{"compound": "stishovite (SiO2)", "space_group": "P42/mnm", "system": "(100) surface, 4.2 Å film", "method": "PET-MAD-S 1.6 (machine-learned potential)", "E_surf [J/m^2]": 1.23, "observed": "SiO2 (phase not stated): mean surface energy = 0.287 J/m²"}
{"compound": "In2NP", "space_group": "R3m", "system": "(11-20) face, 3.8 Å thin film", "method": "SevenNet-l3i5 (machine-learned potential)", "E_surf [J/m^2]": 0.43}